Relaxed structures from a DFT study of Se on Si's site at the 90° Shockley partial in Si (Fd-3m)

They can include metastable forms and reference structures, such as a clean host or a free molecule. Learned potentials proposed many of the starting structures, and made any amorphous part.

The defect in the dipole's cell (SeSi575, charge +1, net moment 1 μB), relaxed in r2SCAN:
576
Lattice="18.8433 -18.9121 -0.0004 21.0148 18.9121 -0.0003 0 0 15.3992" pbc="T T T"
Si 16.477 -12.979 0.036
Si 23.089 -12.993 0.044
Si 18.688 -12.197 0.034
Si 25.26 -12.158 0.039
Si 11.936 -9.84 0.026
Si 7.473 -6.656 0.048
Si 9.702 -5.786 0.044
Si 30.767 3.401 0.042
Si 30.738 5.811 0.033
Si 32.968 6.676 0.039
Si 26.266 9.033 0.011
Si 21.79 9.844 0
Si 28.498 9.857 0.029
Si 15.169 12.178 0.026
Si 21.756 12.205 0.034
Si 17.349 12.996 0.028
Si 23.971 12.992 0.045
Si 21.015 -16.154 0.094
Si 16.589 -15.337 0.071
Si 9.689 -3.371 0.066
Si 31.811 -2.904 0.082
Si 5.067 -2.751 0.103
Si 38.01 -0.392 0.136
Si 35.4 2.772 0.071
Si 8.65 2.899 0.128
Si 4.347 3.566 0.098
Si 17.255 15.346 0.072
Si 23.872 15.353 0.084
Si 19.432 16.156 0.079
Si 2.485 0.4 0.179
Si 35.786 0.422 0.157
Si 4.741 -0.395 0.254
Si 31.437 -0.618 0.438
Si 9.087 0.62 0.532
Si 29.225 -0.614 1.411
Si 11.353 0.632 1.427
Si 15.73 -0.394 1.694
Si 24.632 0.385 1.716
Si 26.442 -3.553 1.811
Si 13.139 -3.471 1.824
Si 19.874 -3.548 1.833
Si 28.663 -2.861 1.802
Si 22.109 -2.755 1.82
Si 15.438 -2.739 1.822
Si 22.38 -0.409 1.787
Si 17.989 0.399 1.76
Si 18.283 2.746 1.82
Si 11.776 2.913 1.786
Si 20.522 3.549 1.836
Si 13.989 3.601 1.805
Si 14.054 5.94 1.845
Si 15.305 -9.824 1.924
Si 21.95 -9.844 1.92
Si 28.523 -9.793 1.871
Si 17.533 -9.049 1.915
Si 24.147 -9.037 1.912
Si 30.735 -6.766 1.871
Si 17.553 -6.689 1.876
Si 24.163 -6.691 1.874
Si 13.082 -5.85 1.878
Si 19.783 -5.906 1.87
Si 26.367 -5.907 1.867
Si 25.027 2.717 1.878
Si 27.359 3.409 1.877
Si 27.373 5.815 1.908
Si 20.634 5.908 1.872
Si 16.259 6.71 1.867
Si 22.872 6.688 1.885
Si 9.689 6.802 1.863
Si 16.281 9.055 1.905
Si 22.904 9.053 1.919
Si 11.903 9.825 1.871
Si 25.136 9.836 1.932
Si 18.479 9.854 1.915
Si 17.708 -16.141 2.01
Si 19.904 -15.349 2.011
Si 13.127 -12.986 1.965
Si 19.795 -12.993 1.967
Si 15.348 -12.191 1.956
Si 21.992 -12.199 1.963
Si 10.821 -9.019 1.953
Si 10.825 -6.616 1.956
Si 32.918 -5.965 1.959
Si 6.318 -5.89 1.979
Si 32.859 -3.631 2.02
Si 6.243 -3.517 2.016
Si 35.004 -2.763 2.001
Si 8.462 -2.649 2.027
Si 32.038 2.709 1.974
Si 5.443 2.767 2.034
Si 34.243 3.561 1.985
Si 7.571 3.661 2.04
Si 7.512 5.993 1.97
Si 29.62 6.637 1.953
Si 29.615 9.039 1.952
Si 18.442 12.208 1.954
Si 25.109 12.209 1.965
Si 20.641 12.999 1.964
Si 20.538 15.356 2.005
Si 22.735 16.148 2.017
Si 1.419 -0.402 2.101
Si 34.781 -0.399 2.093
Si 39.027 0.409 2.087
Si 5.806 0.42 2.205
Si 32.582 0.389 2.182
Si 8.085 -0.312 2.39
Si 12.367 -0.302 3.421
Si 14.659 0.409 3.595
Si 29.267 0.374 3.571
Si 12.018 -2.644 3.741
Si 19.053 -0.401 3.692
Si 21.301 0.413 3.701
Si 14.996 2.752 3.721
Si 17.218 3.543 3.748
Si 10.775 3.761 3.736
Si 18.634 -9.847 3.847
Si 25.229 -9.823 3.842
Si 20.847 -9.063 3.841
Si 14.188 -9.026 3.847
Si 27.425 -9.042 3.796
Si 14.201 -6.652 3.808
Si 20.858 -6.708 3.803
Si 27.426 -6.719 3.787
Si 29.64 -6.014 3.785
Si 16.452 -5.895 3.798
Si 23.073 -5.928 3.798
Si 29.636 -3.699 3.756
Si 23.115 -3.576 3.766
Si 16.539 -3.535 3.754
Si 25.346 -2.892 3.764
Si 18.797 -2.752 3.757
Se 25.709 -0.505 3.754
Si 28.646 2.679 3.768
Si 21.607 2.758 3.758
Si 23.875 3.536 3.766
Si 17.325 5.9 3.787
Si 23.984 5.901 3.805
Si 10.782 6.066 3.776
Si 13 6.746 3.774
Si 19.541 6.698 3.799
Si 26.243 6.657 3.813
Si 13.003 9.067 3.793
Si 19.573 9.057 3.835
Si 15.197 9.845 3.834
Si 21.79 9.843 3.847
Si 21.015 -16.154 3.946
Si 16.572 -15.346 3.929
Si 16.466 -12.987 3.891
Si 23.089 -12.993 3.894
Si 18.679 -12.205 3.887
Si 25.261 -12.157 3.888
Si 11.955 -9.813 3.877
Si 7.475 -6.658 3.898
Si 9.704 -5.787 3.895
Si 9.691 -3.372 3.916
Si 31.741 -2.78 3.908
Si 35.377 2.767 3.936
Si 30.872 3.506 3.891
Si 4.347 3.567 3.949
Si 30.792 5.879 3.881
Si 33.007 6.718 3.889
Si 26.265 9.044 3.85
Si 28.5 9.855 3.879
Si 15.165 12.181 3.877
Si 21.756 12.205 3.883
Si 17.341 13.006 3.883
Si 23.972 12.991 3.894
Si 17.245 15.359 3.928
Si 23.872 15.352 3.935
Si 19.424 16.162 3.937
Si 5.067 -2.751 3.954
Si 37.959 -0.391 4.025
Si 2.486 0.4 4.034
Si 8.65 2.898 3.978
Si 4.742 -0.395 4.105
Si 31.455 -0.416 4.057
Si 35.705 0.41 4.068
Si 9.09 0.62 4.381
Si 11.358 0.631 5.276
Si 28.345 -0.676 5.413
Si 15.73 -0.394 5.546
Si 22.312 -0.413 5.636
Si 17.989 0.398 5.614
Si 11.778 2.913 5.635
Si 28.521 -9.793 5.718
Si 30.732 -6.777 5.709
Si 17.547 -6.695 5.73
Si 24.128 -6.727 5.733
Si 26.329 -5.978 5.712
Si 13.082 -5.851 5.729
Si 19.777 -5.912 5.727
Si 19.863 -3.554 5.692
Si 26.388 -3.648 5.715
Si 13.14 -3.471 5.676
Si 28.589 -2.946 5.679
Si 22.094 -2.763 5.702
Si 15.438 -2.74 5.674
Si 24.533 0.391 5.683
Si 18.282 2.745 5.67
Si 25.008 2.721 5.656
Si 27.344 3.427 5.656
Si 20.52 3.549 5.686
Si 13.992 3.601 5.654
Si 27.365 5.827 5.717
Si 14.055 5.939 5.693
Si 20.634 5.907 5.72
Si 16.26 6.709 5.716
Si 22.871 6.689 5.731
Si 9.689 6.802 5.712
Si 11.904 9.817 5.714
Si 13.11 -13.001 5.825
Si 19.788 -13.001 5.819
Si 15.334 -12.203 5.813
Si 21.984 -12.211 5.814
Si 21.936 -9.861 5.772
Si 15.298 -9.833 5.778
Si 17.527 -9.057 5.769
Si 24.129 -9.064 5.765
Si 10.82 -9.021 5.805
Si 10.825 -6.618 5.809
Si 6.319 -5.89 5.828
Si 32.897 -5.934 5.786
Si 32.824 -3.587 5.827
Si 7.512 5.993 5.819
Si 29.617 6.631 5.798
Si 29.615 9.035 5.805
Si 16.281 9.054 5.752
Si 22.904 9.054 5.767
Si 25.136 9.836 5.777
Si 18.479 9.855 5.763
Si 18.441 12.21 5.801
Si 25.11 12.209 5.813
Si 20.641 12.998 5.813
Si 17.703 -16.145 5.863
Si 19.899 -15.355 5.863
Si 6.245 -3.517 5.866
Si 34.974 -2.747 5.853
Si 8.464 -2.65 5.877
Si 39.026 0.408 5.943
Si 31.989 2.703 5.864
Si 5.444 2.767 5.884
Si 34.211 3.541 5.857
Si 7.571 3.661 5.89
Si 20.536 15.355 5.854
Si 22.733 16.147 5.866
Si 1.418 -0.404 5.952
Si 34.559 -0.406 5.981
Si 32.244 0.343 6.114
Si 5.809 0.419 6.054
Si 8.088 -0.312 6.24
Si 12.369 -0.302 7.272
Si 14.661 0.409 7.447
Si 27.839 0.356 7.418
Si 27.42 -9.059 7.649
Si 27.415 -6.741 7.64
Si 29.633 -6.061 7.627
Si 29.639 -3.759 7.614
Si 23.164 -3.554 7.628
Si 16.532 -3.542 7.608
Si 18.79 -2.756 7.615
Si 25.379 -2.771 7.619
Si 12.019 -2.644 7.592
Si 19.046 -0.403 7.553
Si 25.617 -0.42 7.575
Si 21.292 0.409 7.58
Si 28.385 2.666 7.629
Si 14.997 2.752 7.572
Si 21.61 2.754 7.605
Si 17.219 3.542 7.599
Si 23.886 3.517 7.603
Si 10.777 3.762 7.585
Si 17.326 5.899 7.635
Si 23.986 5.888 7.642
Si 10.783 6.067 7.625
Si 13.001 6.747 7.622
Si 19.542 6.698 7.649
Si 13.002 9.068 7.64
Si 16.463 -12.991 7.743
Si 23.086 -12.998 7.745
Si 18.677 -12.207 7.738
Si 25.258 -12.165 7.739
Si 11.93 -9.848 7.729
Si 18.635 -9.848 7.7
Si 25.223 -9.833 7.694
Si 20.848 -9.06 7.693
Si 14.169 -9.049 7.698
Si 7.475 -6.658 7.748
Si 14.19 -6.668 7.659
Si 20.865 -6.703 7.658
Si 16.442 -5.905 7.65
Si 23.077 -5.908 7.655
Si 9.704 -5.787 7.745
Si 30.721 5.797 7.742
Si 26.244 6.651 7.651
Si 32.955 6.665 7.744
Si 26.264 9.039 7.693
Si 19.573 9.057 7.683
Si 21.791 9.843 7.695
Si 15.193 9.857 7.673
Si 28.498 9.855 7.729
Si 15.155 12.198 7.707
Si 21.757 12.204 7.732
Si 17.337 13.008 7.727
Si 23.972 12.99 7.742
Si 21.014 -16.157 7.795
Si 16.567 -15.35 7.781
Si 9.692 -3.372 7.766
Si 31.757 -2.86 7.787
Si 5.068 -2.752 7.803
Si 35.371 2.761 7.79
Si 8.652 2.899 7.827
Si 30.734 3.381 7.756
Si 4.346 3.563 7.799
Si 17.233 15.36 7.771
Si 23.873 15.351 7.783
Si 19.414 16.159 7.781
Si 37.923 -0.397 7.853
Si 2.488 0.398 7.882
Si 35.649 0.397 7.89
Si 4.744 -0.396 7.954
Si 31.259 -0.586 8.133
Si 9.093 0.62 8.23
Si 29.021 -0.623 9.139
Si 11.359 0.634 9.126
Si 15.729 -0.394 9.4
Si 19.874 -3.551 9.544
Si 26.418 -3.605 9.536
Si 13.138 -3.473 9.526
Si 28.627 -2.905 9.504
Si 15.436 -2.74 9.526
Si 22.105 -2.747 9.547
Si 22.343 -0.396 9.509
Si 17.988 0.398 9.474
Si 24.574 0.408 9.501
Si 18.286 2.746 9.521
Si 24.963 2.744 9.547
Si 11.778 2.915 9.486
Si 20.526 3.548 9.537
Si 13.993 3.602 9.505
Si 14.056 5.941 9.543
Si 21.945 -9.852 9.622
Si 15.293 -9.84 9.627
Si 28.522 -9.8 9.571
Si 17.523 -9.059 9.619
Si 24.14 -9.048 9.614
Si 30.734 -6.788 9.561
Si 17.547 -6.696 9.581
Si 24.154 -6.706 9.58
Si 32.909 -5.969 9.646
Si 13.079 -5.853 9.58
Si 19.777 -5.909 9.578
Si 26.359 -5.939 9.561
Si 27.265 3.491 9.554
Si 20.636 5.906 9.569
Si 27.339 5.866 9.592
Si 16.26 6.712 9.562
Si 22.875 6.682 9.576
Si 9.69 6.797 9.563
Si 22.906 9.048 9.612
Si 16.28 9.058 9.593
Si 11.904 9.809 9.566
Si 25.137 9.832 9.624
Si 18.479 9.854 9.611
Si 18.44 12.209 9.646
Si 17.704 -16.146 9.71
Si 19.9 -15.354 9.711
Si 13.097 -13.016 9.672
Si 19.791 -12.998 9.668
Si 15.324 -12.21 9.661
Si 21.988 -12.205 9.663
Si 10.815 -9.025 9.655
Si 10.823 -6.62 9.658
Si 6.318 -5.891 9.677
Si 32.845 -3.635 9.699
Si 6.245 -3.518 9.714
Si 34.981 -2.757 9.708
Si 8.464 -2.65 9.726
Si 31.965 2.661 9.707
Si 5.445 2.765 9.733
Si 34.188 3.525 9.7
Si 7.572 3.659 9.739
Si 7.512 5.99 9.67
Si 29.6 6.629 9.656
Si 29.611 9.034 9.656
Si 25.11 12.206 9.66
Si 20.64 12.996 9.66
Si 20.534 15.353 9.699
Si 22.733 16.144 9.713
Si 1.407 -0.408 9.79
Si 39.008 0.403 9.772
Si 34.601 -0.412 9.852
Si 5.814 0.419 9.901
Si 32.309 0.314 10.001
Si 8.091 -0.312 10.088
Si 12.367 -0.301 11.122
Si 28.033 0.31 11.149
Si 25.741 -0.407 11.346
Si 14.658 0.411 11.299
Si 29.647 -3.749 11.445
Si 25.41 -2.748 11.447
Si 12.017 -2.644 11.442
Si 19.053 -0.401 11.412
Si 21.3 0.41 11.435
Si 14.999 2.754 11.423
Si 17.223 3.545 11.449
Si 10.775 3.761 11.437
Si 18.639 -9.844 11.547
Si 25.227 -9.829 11.542
Si 20.852 -9.053 11.541
Si 27.423 -9.053 11.499
Si 14.169 -9.048 11.547
Si 14.191 -6.667 11.509
Si 20.877 -6.696 11.504
Si 27.424 -6.735 11.486
Si 29.641 -6.053 11.476
Si 16.444 -5.903 11.5
Si 23.09 -5.894 11.498
Si 16.536 -3.541 11.458
Si 23.19 -3.539 11.465
Si 18.794 -2.753 11.463
Si 28.406 2.651 11.453
Si 21.604 2.758 11.466
Si 23.867 3.546 11.476
Si 17.327 5.903 11.485
Si 23.975 5.907 11.509
Si 10.782 6.067 11.478
Si 13.001 6.744 11.474
Si 19.546 6.696 11.5
Si 26.228 6.676 11.52
Si 13.003 9.064 11.494
Si 19.575 9.054 11.532
Si 15.2 9.838 11.526
Si 21.795 9.833 11.546
Si 21.019 -16.155 11.641
Si 16.567 -15.349 11.625
Si 16.464 -12.989 11.589
Si 23.089 -12.995 11.593
Si 18.678 -12.204 11.586
Si 25.26 -12.161 11.588
Si 11.931 -9.848 11.578
Si 7.473 -6.656 11.598
Si 9.703 -5.787 11.594
Si 9.69 -3.371 11.616
Si 31.776 -2.884 11.647
Si 35.371 2.759 11.632
Si 30.739 3.382 11.6
Si 4.349 3.565 11.646
Si 30.726 5.797 11.588
Si 32.956 6.666 11.591
Si 26.258 9.054 11.553
Si 28.496 9.857 11.579
Si 15.169 12.171 11.562
Si 21.758 12.197 11.58
Si 17.343 13.001 11.578
Si 23.973 12.984 11.592
Si 23.874 15.346 11.63
Si 17.246 15.353 11.621
Si 19.424 16.157 11.631
Si 5.067 -2.754 11.65
Si 37.951 -0.396 11.707
Si 2.493 0.399 11.716
Si 35.692 0.401 11.747
Si 8.65 2.898 11.678
Si 4.746 -0.397 11.796
Si 31.329 -0.604 12.02
Si 9.089 0.619 12.081
Si 29.073 -0.617 12.994
Si 11.355 0.632 12.977
Si 28.652 -2.896 13.348
Si 15.727 -0.393 13.251
Si 22.415 -0.392 13.335
Si 17.985 0.4 13.324
Si 24.683 0.401 13.305
Si 11.778 2.913 13.335
Si 28.521 -9.792 13.424
Si 30.738 -6.781 13.413
Si 17.554 -6.691 13.428
Si 24.163 -6.697 13.424
Si 13.079 -5.852 13.428
Si 19.786 -5.902 13.423
Si 26.368 -5.927 13.406
Si 26.438 -3.59 13.369
Si 13.138 -3.472 13.375
Si 19.887 -3.544 13.388
Si 15.435 -2.739 13.374
Si 22.123 -2.739 13.382
Si 18.285 2.748 13.376
Si 24.989 2.743 13.388
Si 20.526 3.549 13.396
Si 27.289 3.481 13.387
Si 13.991 3.603 13.355
Si 14.055 5.942 13.396
Si 20.635 5.907 13.426
Si 27.35 5.859 13.435
Si 16.261 6.71 13.415
Si 22.874 6.681 13.446
Si 9.688 6.803 13.415
Si 11.904 9.814 13.418
Si 13.105 -13.009 13.518
Si 19.797 -12.993 13.514
Si 15.331 -12.204 13.508
Si 21.993 -12.199 13.511
Si 15.298 -9.835 13.475
Si 21.95 -9.846 13.469
Si 17.529 -9.054 13.467
Si 10.817 -9.022 13.503
Si 24.145 -9.04 13.462
Si 10.823 -6.619 13.507
Si 32.922 -5.988 13.495
Si 6.317 -5.889 13.528
Si 32.875 -3.661 13.545
Si 31.983 2.666 13.549
Si 34.203 3.533 13.545
Si 7.512 5.992 13.52
Si 29.606 6.633 13.502
Si 22.905 9.048 13.475
Si 29.613 9.036 13.504
Si 16.282 9.055 13.451
Si 25.136 9.831 13.489
Si 18.481 9.851 13.461
Si 18.445 12.204 13.497
Si 25.108 12.206 13.518
Si 20.644 12.993 13.509
Si 20.541 15.35 13.548
Si 17.716 -16.141 13.552
Si 19.909 -15.348 13.557
Si 6.242 -3.517 13.565
Si 35.001 -2.761 13.557
Si 8.461 -2.649 13.576
Si 1.436 -0.405 13.633
Si 39.055 0.412 13.609
Si 5.443 2.766 13.583
Si 7.571 3.66 13.59
Si 22.738 16.144 13.561
Si 34.653 -0.411 13.7
Si 5.804 0.418 13.751
Si 8.084 -0.312 13.939
Si 32.377 0.325 13.854
Si 12.363 -0.302 14.972
Si 28.098 0.328 15.02
Si 14.653 0.411 15.147
Si 19.07 -0.402 15.248
Si 25.795 -0.412 15.204
Si 27.425 -6.716 15.339
Si 29.645 -6.04 15.329
Si 16.446 -5.9 15.346
Si 23.096 -5.891 15.343
Si 29.662 -3.734 15.297
Si 16.537 -3.538 15.303
Si 23.193 -3.536 15.305
Si 18.796 -2.752 15.303
Si 25.415 -2.745 15.28
Si 12.016 -2.644 15.291
Si 21.331 0.405 15.255
Si 28.437 2.664 15.294
Si 14.994 2.753 15.272
Si 21.621 2.752 15.318
Si 17.216 3.545 15.299
Si 23.9 3.509 15.336
Si 10.775 3.761 15.286
Si 17.324 5.902 15.337
Si 10.783 6.066 15.326
Si 13 6.749 15.325
Si 13.002 9.071 15.346
Si 18.645 -9.838 15.395
Si 25.229 -9.824 15.391
Si 14.174 -9.042 15.395
Si 20.858 -9.048 15.389
Si 27.422 -9.04 15.353
Si 14.194 -6.663 15.356
Si 20.881 -6.691 15.351
Si 23.991 5.882 15.369
Si 26.249 6.642 15.383
Si 19.54 6.7 15.351
Si 19.573 9.058 15.385
Si 15.199 9.844 15.383
